Computed values

compound; case; functional; remark; result
gaseous NbI2⁺; triplet, cation of: niobium diiodide; B2GP-PLYP-D3(BJ)//ωB97X-D3(BJ); the singlet is spin-contaminated, so the true gap is probably about twice this; electronic energy of the singlet relative to the triplet 0.32 eV
zinc blende Al0.75Sc0.25N doped with 2.08% Y on the cation sites; fully relaxed, single Al35Sc12YN48 SQS; r2SCAN+rVV10; -; "mean Bader charge of Al 2.48 e; mean Bader charge of Sc 1.86 e; mean Bader charge of Y 1.93 e; mean Bader charge of N -2.32 e"
decomposition of adsorbed Ta(NH3)Cl2 to adsorbed Ta(NH3)Cl and adsorbed Cl on the nitrogen-terminated (10-11) face of ε-TaN; -; harmonic transition-state theory on optB88-vdW//rev-vdW-DF2; the same calculation in rev-vdW-DF2 missed its lab check on barriers; "log10 of the forward rate constant in s⁻¹ (200 °C) 11.6; log10 of the forward rate constant in s⁻¹ (300 °C) 11.9; log10 of the forward rate constant in s⁻¹ (400 °C) 12.1; log10 of the backward rate constant in s⁻¹ (300 °C, per site at unit coverages) 7.8"
a-InGaZnO4 at a low density of 5.24 g/cm³; O atom (bonded to 2 Ga and 1 Zn at 1.82 to 1.94 Å), quenched, defect-free, sample ID 8; LAK on r2SCAN geometries; "such values missed their lab check; a learned potential made the glass"; quadrupole coupling C_Q of ¹⁷O 5.64 MHz